| compound | symmetry | functional | remark | total magnetic moment per atom [Bohr magnetons per atom] |
|---|---|---|---|---|
| MgZn2MnTe4 | I-42m | r2SCAN+rVV10 | - | 0.00 |
| RbHgCl3 | Pm-3m | r²SCAN | - | 0.00 |
| NaOH | R-3 | PBE | - | 0.00 |
| La2AuNBr2 | Ibam | r²SCAN | - | 0.00 |
| Mg2MoN3 | Cmcm | r²SCAN | - | 0.00 |
| Hf3Ta5Rh10Al2 | P4/mmm | PBE | - | 0.00 |
| Cr5GaSi2 | I4/mcm | r²SCAN | the magnetic order is undecided | 0.15 |
| Sr3(SO4)2(TeO3) | P1 | r²SCAN | - | 0.00 |